{"compound": "Ni₅In₂", "space_group": "Cccm", "method": "TM", "D(E) averaged from about 0.4 eV below to about 0.4 eV above EF [states/eV per atom]": 1.001}
{"compound": "Zr4Ni4Si3Ge", "space_group": "Pm", "method": "DFT (PBEsol)", "D(E) averaged from about 0.4 eV below to about 0.4 eV above EF [states/eV per atom]": 0.479}
{"compound": "Nb₂Mo₃Se₁₀", "space_group": "Cm", "system": "(001)-plane biaxial strain: -1.2%", "method": "r2SCAN+D3(BJ)", "D(E) averaged from about 0.4 eV below to about 0.4 eV above EF [states/eV per atom]": 0.281, "strain energy per atom [meV/atom]": 2.308, "⟨σ∥⟩ (tension positive) [GPa]": -1.532}
{"compound": "Zr₃Ti₂Si₃", "space_group": "Cmcm", "method": "OFR2", "D(E) averaged from about 0.4 eV below to about 0.4 eV above EF [states/eV per atom]": 0.838}
{"compound": "Cu2PbSeS2", "space_group": "Cc", "method": "SOGGA", "D(E) averaged from about 0.4 eV below to about 0.4 eV above EF [states/eV per atom]": 0.541}
{"compound": "Hf₂CrSi₂", "space_group": "C2/m", "system": "AFM, alternating (010) planes", "method": "DFT (PBEsol)", "D(E) averaged from about 0.4 eV below to about 0.4 eV above EF [states/eV per atom]": 0.656, "largest single-site spin moment (m_max) [Bohr magnetons]": 0.831, "energy relative to the FM-initialized state [meV per Cr atom]": -3.13}
{"compound": "ordered Hf₀.₂₅Zr₀.₇₅CoNiIn", "space_group": "P4̄3m", "method": "DFT (PBEsol)", "D(E) averaged from about 0.4 eV below to about 0.4 eV above EF [states/eV per atom]": 0.810, "spin polarisation of the electronic states near the Fermi level [%]": -9.82, "largest single-site spin moment (m_max) [Bohr magnetons]": 0.617}
{"compound": "MoWCoNi₂Si₄", "space_group": "C2", "system": "16 GPa", "method": "BEEF-vdW", "D(E) averaged from about 0.4 eV below to about 0.4 eV above EF [states/eV per atom]": 0.503}
{"compound": "ordered Sr₀.₅Ca₀.₅NbO₃", "space_group": "Pmn2₁", "system": "ε_[010] = +0.75%, uniaxial", "method": "r2SCAN meta-GGA", "D(E) averaged from about 0.4 eV below to about 0.4 eV above EF [states/eV per atom]": 0.301, "strain energy per atom [meV/atom]": 0.318, "uniaxial stress (+ tensile, − compressive) [GPa]": 1.284}
{"compound": "Zr₄Ti₄CdAg₃", "space_group": "I4mm", "system": "at the lattice parameters of Zr₄Ti₄CuAg₃", "method": "r2SCAN+SOC", "D(E) averaged from about 0.4 eV below to about 0.4 eV above EF [states/eV per atom]": 0.785}
{"compound": "Pb₃Au₂Zn₂P₄", "space_group": "P3̄m1", "method": "DFT (PBEsol)", "D(E) averaged from about 0.4 eV below to about 0.4 eV above EF [states/eV per atom]": 0.198}
{"compound": "CrRuIrGa", "space_group": "R3m", "system": "ε_[11̄00] = +1%, uniaxial", "method": "DFT (PBEsol)", "remark": "doubtful: the average over energy may be far from the value at the Fermi level itself, and can even change the other way", "D(E) averaged from about 0.4 eV below to about 0.4 eV above EF [states/eV per atom]": 0.523}